First-principles data

With LAK on r2SCAN geometries, we obtain for an O atom (bonded to 1 In, 1 Ga and 1 Zn at 1.83 to 2.11 Å) in In-Ga-Zn oxide (amorphous, 1:1:2 metal atomic ratio) (defect-free, melt-quenched sample 2) (remark: such values missed their lab check; a learned potential made the glass) an electric quadrupole coupling constant C_Q of the O-17 nucleus of 5.54 MHz.
Calculations on an O atom (bonded to 1 In and 2 Ga; 2.62 Å from the defect) at an O vacancy holding one H (charge -1; as H on metal; the missing O was bonded to 4 In; nearest metals Ga at 1.7 Å, In at 1.7 Å, In at 1.8 Å, In at 3.2 Å and Zn at 3.6 Å) in In-Ga-Zn oxide (amorphous, 4:1:1 metal atomic ratio) with LAK on r2SCAN geometries (remark: such values missed their lab check; a learned potential made the glass; it may ionize in a larger cell; metals trap two of the electrons, and in HSE06 such forms are almost never as stable as charge +1) yield an electric quadrupole coupling constant C_Q of the O-17 nucleus of 4.97 MHz.
With HSE06 on r2SCAN geometries, we obtain for an O atom (bonded to 2 In and 1 Ga at 1.90 to 2.09 Å) in In-Ga-Zn oxide (amorphous, 3:1:2 metal atomic ratio) (defect-free, melt-quenched sample 6) (remark: such values missed their lab check; a learned potential made the glass) an electric quadrupole coupling constant C_Q of the O-17 nucleus of 4.33 MHz.
With r2SCAN, we obtain for an O atom (bonded to 2 In, 1 Ga and 1 Zn; 2.81 Å from the defect) at interstitial H (charge -1; as H on metal; nearest metals Zn at 1.6 Å, Zn at 1.9 Å, In at 2.5 Å, Zn at 2.7 Å and In at 2.8 Å) in amorphous phase of InGaZnO4 (3 K/ps quench) (remark: such values missed their lab check; a learned potential made the glass; usually not the lowest form at this charge; includes a lasting rearrangement of the glass; the sign means little, as η is near 1) an electric quadrupole coupling constant C_Q of the O-17 nucleus of 1.69 MHz and a quadrupolar asymmetry of 0.94.
Calculations on an O atom (bonded to 3 In and 1 Zn; 3.53 Å from the defect) at interstitial H (charge -1; as H on metal; nearest metals In at 1.9 Å, In at 2.2 Å, In at 2.6 Å, In at 3.2 Å and In at 3.3 Å) in amorphous In-Ga-Zn oxide (In:Ga:Zn = 10:1:1) with HSE06 on r2SCAN geometries (remark: such values missed their lab check; a learned potential made the glass; usually not the lowest form at this charge) yield an electric quadrupole coupling constant C_Q of the O-17 nucleus of -2.99 MHz.
With r2SCAN with semicore states, we obtain for an O atom (bonded to 1 Ga and 3 Zn at 1.96 to 2.10 Å) in amorphous In-Ga-Zn oxide (In:Ga:Zn = 4:2:3) (defect-free, quenched sample 5) (remark: such values missed their lab check; a learned potential made the glass) an electric quadrupole coupling constant C_Q of the O-17 nucleus of 2.95 MHz.
With r2SCAN, we obtain for an O atom (bonded to 3 In and 1 Zn; 3.14 Å from the defect) at an O vacancy (charge 0; the missing O was bonded to 2 In and 2 Zn; nearest metals In at 1.8 Å, Zn at 2.0 Å, Zn at 2.1 Å, In at 2.4 Å and Zn at 3.2 Å) in In-Ga-Zn oxide (amorphous, 3:1:1 metal atomic ratio) (remark: such values missed their lab check; a learned potential made the glass) an electric quadrupole coupling constant C_Q of the O-17 nucleus of 3.02 MHz and a quadrupolar asymmetry of 0.67.
With LAK on r2SCAN geometries, we obtain for an O atom (bonded to 1 In and 2 Ga; 2.63 Å from the defect) at an O vacancy holding one H (charge -1; as H on metal; the missing O was bonded to 1 In and 2 Ga; nearest metals Ga at 1.7 Å, In at 1.8 Å, Ga at 2.3 Å, Ga at 3.2 Å and Ga at 3.3 Å) in amorphous In-Ga-Zn oxide (In:Ga:Zn = 1:4:1) (remark: such values missed their lab check; a learned potential made the glass; metals trap two of the electrons, and in HSE06 such forms are almost never as stable as charge +1) an electric quadrupole coupling constant C_Q of the O-17 nucleus of 4.06 MHz.
With LAK on r2SCAN geometries, we obtain for an O atom (bonded to 3 In; 3.85 Å from the defect) at interstitial H (charge -1; as H on metal; nearest metals Zn at 1.6 Å, In at 2.0 Å, In at 3.3 Å, Ga at 3.4 Å and In at 3.6 Å) in In-Ga-Zn oxide (amorphous, 2:2:1 metal atomic ratio) (remark: such values missed their lab check; a learned potential made the glass; usually not the lowest form at this charge; includes a lasting rearrangement of the glass) an electric quadrupole coupling constant C_Q of the O-17 nucleus of 4.12 MHz.
Calculations on an O atom (bonded to 4 In at 2.17 to 2.31 Å) in amorphous indium-gallium oxide (3:1 In:Ga) (defect-free, melt-quenched sample 2) with r2SCAN with semicore states (remark: such values missed their lab check; a learned potential made the glass; the sign means little, as η is near 1) yield an electric quadrupole coupling constant C_Q of the O-17 nucleus of 2.43 MHz.
With r2SCAN, we obtain for an O atom (bonded to 1 In and 3 Zn; 2.93 Å from the defect) at an O vacancy (charge 0; the missing O was bonded to 2 In and 2 Zn; nearest metals In at 1.8 Å, In at 2.2 Å, Zn at 2.4 Å, Zn at 3.0 Å and Zn at 3.4 Å) in In-Ga-Zn oxide (amorphous, 1:1:4 metal atomic ratio) (remark: such values missed their lab check; a learned potential made the glass; it may ionize in a larger cell) an electric quadrupole coupling constant C_Q of the O-17 nucleus of 2.11 MHz and a quadrupolar asymmetry of 0.25.
Calculations on an O atom (bonded to 4 In; 2.69 Å from the defect) at an O vacancy holding two H (charge +2; as one H on metal and a hydroxyl; the missing O was bonded to 4 In; nearest metals In at 2.1 Å, In at 2.2 Å, In at 2.7 Å, In at 3.1 Å and In at 3.5 Å) in amorphous indium-zinc oxide (2:1 In:Zn) with LAK on r2SCAN geometries (remark: such values missed their lab check; a learned potential made the glass) yield an electric quadrupole coupling constant C_Q of the O-17 nucleus of -1.95 MHz.
With HSE06 on r2SCAN geometries, we obtain for an O atom (bonded to 1 In, 1 Ga and 1 Zn; 2.37 Å from the defect) at an O vacancy holding two H (charge 0; as two H on metals; the missing O was bonded to 3 In; nearest metals In at 2.1 Å, In at 2.1 Å, In at 2.1 Å, Ga at 3.2 Å and Zn at 3.7 Å) in In-Ga-Zn oxide (amorphous, 1:2:1 metal atomic ratio) (remark: such values missed their lab check; a learned potential made the glass) an electric quadrupole coupling constant C_Q of the O-17 nucleus of 5.65 MHz.
Calculations on an O atom (bonded to 3 In and 1 Zn; 3.50 Å from the defect) (the lower in coupling of 2 such) at an O vacancy (charge 0; the missing O was bonded to 2 In and 1 Ga; nearest metals Ga at 1.6 Å, In at 1.7 Å, In at 2.2 Å, Zn at 3.8 Å and In at 3.9 Å) in amorphous In-Ga-Zn oxide (In:Ga:Zn = 2:1:1) with LAK on r2SCAN geometries (remark: such values missed their lab check; a learned potential made the glass) yield an electric quadrupole coupling constant C_Q of the O-17 nucleus of 2.06 MHz.
Calculations on an O atom (bonded to 3 Ga; 3.42 Å from the defect) at interstitial H (charge -1; as a hydroxyl; nearest metals Ga at 2.6 Å, Ga at 2.6 Å, In at 2.8 Å, Ga at 3.1 Å and Ga at 3.1 Å) in amorphous indium-gallium oxide (1:5 In:Ga) with r2SCAN (remark: such values missed their lab check; a learned potential made the glass; metals trap two of the electrons, and in HSE06 such forms are almost never as stable as charge +1) yield an electric quadrupole coupling constant C_Q of the O-17 nucleus of 5.07 MHz and a quadrupolar asymmetry of 0.44.
With r2SCAN, we obtain for an O atom (neighbours Ga at 1.80 Å (which has 4 O), Zn at 1.93 Å (4 O), Zn at 1.99 Å (4 O); 3.05 Å from the defect) at interstitial H (charge -1; as H on metal; nearest metals Ga at 1.6 Å, Zn at 2.0 Å, Zn at 2.1 Å, Zn at 3.2 Å and Zn at 3.3 Å) in In-Ga-Zn oxide (amorphous, 1:3:6 metal atomic ratio) (remark: such values missed their lab check; a learned potential made the glass; usually not the lowest form at this charge) an electric quadrupole coupling constant C_Q of the O-17 nucleus of 4.79 MHz and a quadrupolar asymmetry of 0.73.
Calculations on an O atom (bonded to 2 In and 1 Ga at 1.88 to 2.12 Å) in amorphous In-Ga-Zn oxide (In:Ga:Zn = 2:1:2) (defect-free, quenched sample 2) with r2SCAN with semicore states (remark: such values missed their lab check; a learned potential made the glass) yield an electric quadrupole coupling constant C_Q of the O-17 nucleus of 5.22 MHz.
Calculations on an O atom (bonded to 2 In and 1 Ga; 2.49 Å from the defect) at an O vacancy (charge +2; the missing O was bonded to 1 In, 1 Ga and 2 Zn; nearest metals Zn at 1.8 Å, In at 2.1 Å, Zn at 2.5 Å, Ga at 2.7 Å and Zn at 3.1 Å) in amorphous In-Ga-Zn oxide (In:Ga:Zn = 2:1:3) with HSE06 on r2SCAN geometries (remark: such values missed their lab check; a learned potential made the glass; includes a lasting rearrangement of the glass) yield an electric quadrupole coupling constant C_Q of the O-17 nucleus of 6.41 MHz.
Calculations on an O atom (bonded to 2 In and 2 Zn at 2.04 to 2.21 Å) in amorphous indium-zinc oxide (1:3 In:Zn) (defect-free, melt-quenched sample 2) with LAK on r2SCAN geometries (remark: such values missed their lab check; a learned potential made the glass; the sign means little, as η is near 1) yield an electric quadrupole coupling constant C_Q of the O-17 nucleus of -2.66 MHz.
Calculations on an O atom (bonded to 1 In and 3 Zn; 3.32 Å from the defect) at an O vacancy holding one H (charge +1; as H on metal; the missing O was bonded to 4 In; nearest metals In at 1.9 Å, In at 2.2 Å, In at 2.5 Å, Zn at 2.9 Å and In at 2.9 Å) in amorphous In-Zn oxide (In:Zn = 1:2) with LAK on r2SCAN geometries (remark: such values missed their lab check; a learned potential made the glass) yield an electric quadrupole coupling constant C_Q of the O-17 nucleus of 3.50 MHz.
With r2SCAN, we obtain for an O atom (bonded to 4 Zn; 3.87 Å from the defect) at interstitial H (charge +1; as a hydroxyl; nearest metals Zn at 2.4 Å, Zn at 2.4 Å, Zn at 2.4 Å, Zn at 2.5 Å and Zn at 2.5 Å) in amorphous indium-zinc oxide (1:5 In:Zn) (remark: such values missed their lab check; a learned potential made the glass) an electric quadrupole coupling constant C_Q of the O-17 nucleus of 2.65 MHz and a quadrupolar asymmetry of 0.81.
Calculations on an O atom (bonded to 2 In and 2 Ga; 3.34 Å from the defect) at an O vacancy (charge +2; the missing O was bonded to 1 In and 2 Ga; nearest metals Ga at 2.3 Å, Ga at 2.3 Å, Ga at 2.6 Å, Ga at 2.8 Å and In at 3.1 Å) in amorphous indium-gallium oxide (1:1 In:Ga) with HSE06 on r2SCAN geometries (remark: such values missed their lab check; a learned potential made the glass) yield an electric quadrupole coupling constant C_Q of the O-17 nucleus of -3.11 MHz.
Calculations on an O atom (bonded to 4 In; 2.58 Å from the defect) at an O vacancy holding two H (charge +2; as one H on metal and a hydroxyl; the missing O was bonded to 4 In; nearest metals In at 2.0 Å, In at 2.3 Å, In at 2.4 Å, In at 3.0 Å and In at 3.7 Å) in amorphous In2O3 with LAK on r2SCAN geometries (remark: such values missed their lab check; a learned potential made the glass) yield an electric quadrupole coupling constant C_Q of the O-17 nucleus of -2.02 MHz.
With r2SCAN, we obtain for an O atom (bonded to 3 In; 2.71 Å from the defect) at interstitial H (charge +1; as a hydroxyl; nearest metals Zn at 2.4 Å, Ga at 2.5 Å, In at 2.6 Å, In at 2.9 Å and Ga at 3.0 Å) in In-Ga-Zn oxide (amorphous, 3:2:1 metal atomic ratio) (remark: such values missed their lab check; a learned potential made the glass) an electric quadrupole coupling constant C_Q of the O-17 nucleus of 5.35 MHz and a quadrupolar asymmetry of 0.32.
With r2SCAN, we obtain for an O atom (bonded to 2 In and 2 Zn; 2.71 Å from the defect) at an O vacancy holding two H (charge 0; as two H on metals; the missing O was bonded to 3 In and 1 Ga; nearest metals Ga at 1.9 Å, In at 2.3 Å, In at 2.3 Å, In at 2.4 Å and In at 3.5 Å) in In-Ga-Zn oxide (amorphous, 5:1:3 metal atomic ratio) (remark: such values missed their lab check; a learned potential made the glass) an electric quadrupole coupling constant C_Q of the O-17 nucleus of 2.66 MHz and a quadrupolar asymmetry of 0.78.
With HSE06 on r2SCAN geometries, we obtain for an O atom (bonded to 2 Ga and 1 Zn; 2.30 Å from the defect) at interstitial H (charge -1; as a hydroxyl; nearest metals Zn at 2.4 Å, Ga at 2.4 Å, Ga at 2.9 Å, Ga at 3.1 Å and Ga at 3.6 Å) in amorphous Ga-Zn oxide (Ga:Zn = 5:1) (remark: such values missed their lab check; a learned potential made the glass; metals trap two of the electrons, and in HSE06 such forms are almost never as stable as charge +1; includes a lasting rearrangement of the glass) an electric quadrupole coupling constant C_Q of the O-17 nucleus of 4.23 MHz.
Calculations on an O atom (bonded to 1 In and 2 Ga; 2.91 Å from the defect) at an O vacancy holding one H (charge -1; as H on metal; the missing O was bonded to 1 Ga and 3 Zn; nearest metals Ga at 1.6 Å, Zn at 1.6 Å, Ga at 2.0 Å, Ga at 3.2 Å and Ga at 3.3 Å) in In-Ga-Zn oxide (amorphous, 1:3:2 metal atomic ratio) with r2SCAN (remark: such values missed their lab check; a learned potential made the glass; it may ionize in a larger cell; metals trap two of the electrons, and in HSE06 such forms are almost never as stable as charge +1; the sign means little, as η is near 1) yield an electric quadrupole coupling constant C_Q of the O-17 nucleus of 4.49 MHz and a quadrupolar asymmetry of 0.97.
Calculations on an O atom (bonded to 2 In and 1 Zn; 2.75 Å from the defect) at an O vacancy (charge 0; the missing O was bonded to 1 In and 2 Zn; nearest metals In at 1.7 Å, Zn at 1.7 Å, Zn at 2.6 Å, In at 3.5 Å and In at 3.6 Å) in amorphous indium-zinc oxide (5:1 In:Zn) with HSE06 on r2SCAN geometries (remark: such values missed their lab check; a learned potential made the glass) yield an electric quadrupole coupling constant C_Q of the O-17 nucleus of 5.38 MHz.